Calculated properties

compound  space group  case  theory  remark  Sharvin conductance per unit width [G₀/nm]  ballistic conductance per unit cross-sectional area [×10¹⁵ S/m²]  ratio of ballistic conductance per cross-sectional area to that of the bulk  bulk-normalized conductivity (CRTA, same τ as bulk)
TaN  P6̄m2, no. 187  freestanding 1.01-nm-thick (0001)-oriented thin film, 7 atomic layers, Ta-terminated on both sides, T = 300 K, transport along [11̄00]  RPBE on rescaled r²SCAN geometries  not checked against measurements; functionals differ widely on its moments  8.61  0.655  15.8  13.8